crystal  space group  system  measured  functional  remark  result
monoclinic YCo3  C2/m  -  -  PBEsol  -  lattice constant a 8.475 Å; length of lattice vector b 4.893 Å; c 8.491 Å
tetragonal BaMg2AgSi  I4mm  (100) slab, 9.1 Å thick film  -  LDA  doubtful: it includes the strain energy of another functional's geometry  E_surf 0.89 J/m2
rhombohedral Ra2AsI  R-3m  -  -  HSE06  -  computed band-gap energy 1.94 eV
chalcopyrite silver indium sulfide  -  point defect Zr_{In}, doped with 25% zirconium  undoped AgInS2 (chalcopyrite, I-42d): band gap 1.9 eV  DD-RSH-CAM  doubtful: the moment doesn't fit the electron count, so bands are partly filled on this k-mesh  computed largest eigenvalue gap in the neighborhood of the Fermi level 1.911 eV; computed energy gap between occupied and unoccupied states 0.000 eV; total magnetic moment per cell 0.750 μB; largest single-site spin moment (m_max) 0.349 μB
tetragonal Au4Cu  I4/mmm  -  -  MACE-MPA-0 (machine-learned potential)  without LO-TO splitting  highest Γ-point phonon frequency 179 cm⁻¹
tetragonal Hf6MoAl  I4/mmm  (100) slab, 9.0 Å thick film  -  r2SCAN  -  E_surf 1.87 J/m2
InAlPSb  P3m1  neutral In vacancy, 36-atom cell, from the pure elements  -  PET-OMat-S (machine-learned potential)  -  energy of formation 0.52 eV
orthorhombic Sc2InN3  Cmcm  (001) slab, 6.8 Å thick film  -  PBEsol  -  E_surf 1.14 J/m2
orthorhombic BaPtGaSnGe  Aem2  -  -  HSE06  -  computed band-gap energy 0.00 eV
tetragonal EuBi2O4Br  P4/mmm  point defect Y_{Eu}, 1 out of 4  -  HSE06  -  DOS within ~0.4 eV of E_F 0.000 states/eV per atom; total magnetic moment per cell 18 μB; largest single-site spin moment (m_max) 5.990 μB
triclinic B24AuSi7  P1  two widely spaced dopants  -  PBEsol  doubtful: the cell isn't fully relaxed  binding energy E_b of the defect pair (negative for attraction) -0.672 eV
Ca2ScOsO6  P21/c  (010) surface, 5.6 Å film  -  r2SCAN+D3(BJ)-ATM  not the ground state; doubtful: it includes the strain energy of another functional's geometry  E_surf 1.70 J/m2